- beta-gallium oxide in #12, P_O, in its lowest form at each charge: r²SCAN (remark: not checked against measurements) relaxation volume ΔV_rel of the +1 charge state, Fermi energy at the valence band edge 15.6 Å^3, defect relaxation volume in charge state +1 at E_F = E_CBM 22.8 Å^3, linear strain dependence of the formation energy under in-plane biaxial tension on (001), defect charge +1, Fermi level pinned at the valence band edge -384 meV/%, formation energy change per unit tensile strain under [100] uniaxial stress, q = +1, E_F at the valence band maximum -123 meV/%
- β-silicon nitride, P_Si, charge -2, spin 1/2, about C1 symmetry, nucleus: Si with 4 N at 1.72 to 1.75 Å, 2.89 Å from the atom with the most spin, mean of 2 alike: HSE06 (remark: this charge is never the stable one) Voronoi spin population of the atom 0.012 electrons, net s-electron spin within the atom's projector augmented-wave sphere 0.003 electrons, p-projected spin magnetization within the atom's PAW sphere 0.004 electrons, N_d↑ − N_d↓ in the atom's PAW sphere 0.002 electrons
- tricarbonyl(1,3-cyclohexadiene)ruthenium adsorbed on amorphous SiO2 with 4.1 F per nm², coverage 0.69 per nm², intact: rev-vdW-DF2//r²SCAN+rVV10 (remark: not checked against measurements; one small patch, and a learned potential made the glass; the surface is metastable, as it has a lower form) adsorption energy, negative when adsorption is favourable -0.65 eV
- the aqueous cleavage of the Si-O bond of Si(OH)3-OH by water (helped by H3PO4), 3 further explicit waters, etchant at 1 mol/L, associative path: PBE0-D3(BJ)/SMD//B3LYP-D4 (remark: this method missed its lab check) relative Gibbs energy of the pre-reactive complex (25 °C, separated reactants as zero) 16.3 kJ/mol, free energy of intermediate 1 (adduct) at 25 °C with respect to the separated reactants 75.7 kJ/mol, Gibbs energy ΔG of the 2nd intermediate (addition complex) relative to the infinitely separated reactants at 25 °C 65.9 kJ/mol, ΔG_PC relative to isolated reactants (T = 25 °C) 12.0 kJ/mol
- monoclinic HfO2 in P21/c, B on Hf's site, charge +1, spin 1, about C1 symmetry, nucleus: Hf with 7 O at 2.03 to 2.20 Å, 4.39 Å from the atom with the most spin: DD-PBE0 on HSE06 geometries (remark: a lower, rearranged state exists; the isotropic part lacks core polarization) isotropic hyperfine coupling constant of ¹⁷⁷Hf -11.6 MHz, axial part (A∥ − A_iso)/2 of the ¹⁷⁷Hf hyperfine tensor -0.37 MHz
- one titanium atom on free-standing monolayer 1H-WS₂ with oxygen in place of one sulfur of the upper face, where it lands from above: r²SCAN+rVV10 Ti Bader charge 1.32 e, atomic moment of titanium by Hirshfeld analysis 1.44 Bohr magnetons, total magnetic moment 2 Bohr magnetons, d_min(Ti–O) 1.83 Å, d_min(Ti–S) 2.46 Å, d_min(Ti–W) 2.62 Å
- Mg–Mo pair (neutral atoms, isolated), lowest electronic state found, relative to the separate atoms: scalar-relativistic LDA (remark: not checked against measurements) interaction energy at a separation of 0.5 Å 1001.2 eV, interaction energy at a separation of 0.6 Å 553.4 eV, interaction energy at a separation of 0.7 Å 330.5 eV, interaction energy at a separation of 0.8 Å 212.1 eV, interaction energy at a separation of 0.9 Å 140.6 eV, interaction energy at a separation of 1 Å 94.16 eV
- wurtzite AlN containing 8.33 at.% lanthanum relative to total cations, stress-free, one quasi-random Al44La4N48 cell, lowest unconstrained path found for polarization reversal in 48 formula units: PBEsol (remark: not checked against measurements) ferroelectric switching barrier 58.1 meV per formula unit
- gas-phase dissociation ZrCp2Me → ZrCpMe + Cp: ωB97M-V//ωB97X-D3(BJ) (remark: not checked against measurements) bond dissociation energy at 0 K 4.77 eV
- osmium monosilicide in #221, 0.2 at.% excess Si: PBEsol + dilute-defect thermodynamics (remark: the same calculation in r2SCAN missed its lab check on diffusion in compounds; a lower path may exist) effective activation energy for divacancy-mediated diffusion at 300 °C (formation + migration) 5.04 eV, effective activation energy for diffusion via the Os interstitial at 300 °C (formation + migration) 10.51 eV
- Cu at the Σ7 (321)[-111] symmetric tilt grain boundary in fcc Rh, substituting on the most compressed Rh site, one solute atom per 0.81 nm²: r²SCAN (remark: this method missed its lab check) segregation energy from substitutional solution in bulk rhodium (negative when the solute is bound) -0.06 eV
- aqueous conversion of [In(C6H12NO4)(H2O)3]²⁺ (capped octahedral, singlet, ligand bound by 2 alcohol OH, 1 amine N and 1 carboxyl O, protonated at coordinated alcohol O ×2) to [In(C6H12NO4)(H2O)2]²⁺ (octahedral, singlet, ligand bound by 2 alcohol OH, 1 amine N and 1 carboxyl O, protonated at coordinated alcohol O ×2), balanced by liquid water; ligand, in any protonation state: bicinate: LC-ωPBE-D3(BJ)/SMD//B3LYP-D4 with no outer waters (remark: not checked against measurements) change in standard Gibbs free energy at 25 °C 7.1 kJ/mol